First-principles data

formula & space group & case & theory & result \\
\hline
TaSn2S4Se2 & C2/m & - & r2SCAN+rVV10 & density 5.528 g/cm³; mean distance to the nearest neighbour 2.538 Å; lattice constant a 19.71 Å; lattice constant b 3.594 Å; lattice constant c 5.975 Å; β of the conventional cell 90.28 ° \\
Ge$_5$Si$_4$C & Imm2 & (001) biaxial strain, ε = -3% & MACE-MPA-0 (machine-learned potential) & volume 19.0 Å³ per atom \\
Zr$_6$AgZn & Pm$\bar{3}$ & - & r²SCAN & volume 21.0 Å³ per atom \\
YNi$_4$Ga$_2$Al & R$\bar{3}$m & - & SevenNet-0 (machine-learned potential) & bulk modulus 114 GPa \\
NbRu$_5$C$_4$ & P4/mmm & - & TM & volume 10.8 Å³ per atom \\
thallium hexafluoroantimonate (TlSbF$_6$) & R$\bar{3}$ & - & PBEsol+U & electron effective mass 1.06 electron masses \\
GaSnBi & I4mm & (100) biaxial strain, ε = +0.5% & optB88-vdW & density of states within about 0.2 eV of the Fermi level 0.522 states/eV per atom; mean Fermi velocity 10.63 10⁵ m/s \\
Hg$_4$MgSe$_2$Te$_3$ & R3m & - & MACE-MPA-0 (machine-learned potential) & volume 33.9 Å³ per atom \\